Computed values

At the DFT-r2SCAN level, Ir1 Rh2 Y5 (space group Pbam, orthorhombic) shows a reflectance (450 nm) of 51 %, a reflectance (550 nm) of 48 %, a reflectance (633 nm) of 48 % and a reflectance (650 nm) of 50 %.
At the DFT-r2SCAN level, Hf4 Nb1 Ti3 (space group Pmm2, orthorhombic) shows a reflectance (450 nm) of 57 %, a reflectance (550 nm) of 60 %, a reflectance (633 nm) of 61 % and a reflectance (650 nm) of 61 %.
At the DFT-r2SCAN level, Ag5AuGa2 (space group Immm) shows a reflectance (450 nm) of 69 %, a reflectance (550 nm) of 71 %, a reflectance (633 nm) of 75 % and a reflectance (650 nm) of 75 %.
According to DFT-r2SCAN, Co1 Sc1 Si2 (space group Cmcm, orthorhombic) has a reflectance (450 nm) of 48 %, a reflectance (550 nm) of 46 %, a reflectance (633 nm) of 52 % and a reflectance (650 nm) of 54 %.
According to DFT-r2SCAN, Si6 Sr1 (space group Cmcm, orthorhombic) has a reflectance (450 nm) of 53 %, a reflectance (550 nm) of 45 %, a reflectance (633 nm) of 43 % and a reflectance (650 nm) of 43 %.
According to DFT-r2SCAN, Al1 Mg4 Y5 (space group P4/mmm, tetragonal) has a reflectance (450 nm) of 54 %, a reflectance (550 nm) of 53 %, a reflectance (633 nm) of 54 % and a reflectance (650 nm) of 54 %.
According to DFT-r2SCAN, La2 Pd2 Rh1 Sn3 Y1 (space group Amm2, orthorhombic) has a reflectance (450 nm) of 48 %, a reflectance (550 nm) of 47 %, a reflectance (633 nm) of 50 % and a reflectance (650 nm) of 51 %.
At the DFT-r2SCAN level, Ba1 Cu1 Ga1 Ni1 (space group R3m, rhombohedral) shows a reflectance (450 nm) of 49 %, a reflectance (550 nm) of 55 %, a reflectance (633 nm) of 56 % and a reflectance (650 nm) of 55 %.
At the DFT-r2SCAN level, Al2 Pd4 Sc1 Y1 (space group P-6m2, hexagonal) shows a reflectance (450 nm) of 44 %, a reflectance (550 nm) of 35 %, a reflectance (633 nm) of 59 % and a reflectance (650 nm) of 62 %.
According to DFT-r2SCAN, Ir5 Ta1 Ti6 (space group Cmmm, orthorhombic) has a reflectance (450 nm) of 52 %, a reflectance (550 nm) of 62 %, a reflectance (633 nm) of 66 % and a reflectance (650 nm) of 66 %.
According to DFT-r2SCAN, Co5 Ga3 (space group Cmmm, orthorhombic) has a reflectance (450 nm) of 45 %, a reflectance (550 nm) of 49 %, a reflectance (633 nm) of 56 % and a reflectance (650 nm) of 58 %.
According to DFT-r2SCAN, In15 La1 Mg4 (space group P4/mmm, tetragonal) has a reflectance (450 nm) of 84 %, a reflectance (550 nm) of 86 %, a reflectance (633 nm) of 87 % and a reflectance (650 nm) of 87 %.
According to DFT-r2SCAN, La2 P4 Si1 (space group P2_1/m, monoclinic) has a reflectance (450 nm) of 38 %, a reflectance (550 nm) of 33 %, a reflectance (633 nm) of 32 % and a reflectance (650 nm) of 33 %.
At the DFT-r2SCAN level, Al1 La2 Si3 (space group Imm2, orthorhombic) shows a reflectance (450 nm) of 44 %, a reflectance (550 nm) of 49 %, a reflectance (633 nm) of 52 % and a reflectance (650 nm) of 53 %.
According to DFT-r2SCAN, Mg2 Pt3 Zn4 (space group C2/m, monoclinic) has a reflectance (450 nm) of 47 %, a reflectance (550 nm) of 58 %, a reflectance (633 nm) of 60 % and a reflectance (650 nm) of 61 %.
According to r2SCAN+rVV10, Ba1 Hg3 Sb1 (space group I4mm, tetragonal) has a reflectance (450 nm) of 52 %, a reflectance (550 nm) of 55 %, a reflectance (633 nm) of 52 % and a reflectance (650 nm) of 51 %.
According to DFT-r2SCAN, dhcp FeH has a reflectance (450 nm) of 52 %, a reflectance (550 nm) of 50 %, a reflectance (633 nm) of 51 % and a reflectance (650 nm) of 51 %.
At the DFT-r2SCAN level, TiOsP (space group P-62m) shows a reflectance (450 nm) of 53 %, a reflectance (550 nm) of 52 %, a reflectance (633 nm) of 52 % and a reflectance (650 nm) of 53 %.
At the r2SCAN+rVV10 level, La2 Rh1 S1 (space group Cmcm, orthorhombic) shows a reflectance (450 nm) of 43 %, a reflectance (550 nm) of 45 %, a reflectance (633 nm) of 47 % and a reflectance (650 nm) of 49 %.
At the DFT-r2SCAN level, Mg2Ni6C (space group Fm-3m) shows a reflectance (450 nm) of 45 %, a reflectance (550 nm) of 50 %, a reflectance (633 nm) of 57 % and a reflectance (650 nm) of 60 %.
At the DFT-r2SCAN level, ScHfFeRu (space group F-43m) shows a reflectance (450 nm) of 48 %, a reflectance (550 nm) of 47 %, a reflectance (633 nm) of 51 % and a reflectance (650 nm) of 50 %.
According to DFT-r2SCAN, Ba1 Cu1 Ir1 Rh1 (space group R3m, rhombohedral) has a reflectance (450 nm) of 49 %, a reflectance (550 nm) of 49 %, a reflectance (633 nm) of 47 % and a reflectance (650 nm) of 47 %.
At the DFT-r2SCAN level, Ir1 La3 Pd1 Rh1 Sn3 (space group P-6, hexagonal) shows a reflectance (450 nm) of 48 %, a reflectance (550 nm) of 48 %, a reflectance (633 nm) of 53 % and a reflectance (650 nm) of 51 %.
According to DFT-r2SCAN, LaNiCuIn5 (space group Imm2) has a reflectance (450 nm) of 61 %, a reflectance (550 nm) of 60 %, a reflectance (633 nm) of 61 % and a reflectance (650 nm) of 62 %.